Computed values

GLLB-SC gives GeSi5 (I-4m2) (at 2 GPa) a theoretical smallest direct gap of 0.980 eV. PET-OMAD-S (machine-learned potential) predicts that GaInCu2S4 (I-4) (-1.5% uniaxial strain along [110]) (remark: without LO-TO splitting) has a highest zone-center phonon of 338 cm-1. r2SCAN+rVV10 gives AlGeTe3 (P-31m) a formation energy of -0.3 eV/atom. r2SCAN predicts that Ba2AlNbO6 (Fm-3m) has a theoretical band gap of 3.5 eV.